DFT results

With DD-RSH-CAM, we obtain for a titanium interstitial defect in rutile GeO2 (remark: a lower state may be missing; a further charge may be stable; this method missed its lab check) a highest stable charge of 4 e and a lowest stable charge of 0.00 e.